Simulation summary

Q: What does GLLB-SC give for ZrTeS<sub>4</sub> [C2/m, no. 12]?
A: The hole conductivity effective mass (directional harmonic mean) is 0.366 m_0.

Q: What does DFT-r2SCAN give for Y<sub>3</sub>CuSnS<sub>7</sub> [P6<sub>3</sub>, no. 173] (under biaxial strain of +3% in the (0001) plane)?
A: The ε<sub>⊥</sub> (normal to the (0001) plane) is -3.970 %.

Q: What does DFT (LDA) give for ZrTi<sub>5</sub>W<sub>2</sub>Zn<sub>4</sub> [I4/mmm, no. 139] (remark: doubtful: it includes the strain energy of another functional's geometry)?
A: The formation enthalpy is -0.2 eV per atom.

Task: estimate the DFT-HSE06 result for PtAg2 [Cmcm].
Answer: computed energy gap 0.0 eV